Computed values

## NiAs-type PtSn
r²SCAN results
lattice constant a: 4.136 Å
lattice constant c: 5.477 Å
density: 12.84 g/cm³
mean distance to the nearest neighbour: 2.746 Å
shortest distance from Pt to its first shell of neighbours: 2.739 Å
longest distance from Pt to its first shell of neighbours: 2.753 Å
experiment: a = 4.111, c = 5.439 Å (NiAs type (B8), X-ray diffraction), density 13.18 g/cm³ (niggliite, nickeline group)